Computed values

Task: estimate the r2SCAN molecular dynamics result for the recoil ejection of RuCl from the surface of surface obtained by adding 7.9 Cl atoms per nm² to bare Ru(0001) (kick along the outward normal to the group fragment of 1 Ru and 1 Cl as a whole with ligands that it shared with its neighbours, which has 9 Ru-Ru, 2 Ru-Cl and 2 Cl-Ru bonds to the surface and whose Ru lies 2.09 Å below the highest atom, 0.76 nm² cell at 0 K, one trajectory after a recoil of 10.08 eV).
Answer: greatest force pulling the fragment of 1 Ru and 1 Cl back 3.66 eV/Å, rise of the fragment of 1 Ru and 1 Cl at the greatest force 1.06 Å, angle of its flight from the normal (as the fragment of 1 Ru and 1 Cl comes clear) 17 degrees, kinetic energy of its lateral motion (as the fragment of 1 Ru and 1 Cl comes clear) 0.07 eV, kinetic energy of its rotation and vibration (as the fragment of 1 Ru and 1 Cl comes clear) 0.17 eV and kinetic energy of the slab (as the fragment of 1 Ru and 1 Cl comes clear) 1.23 eV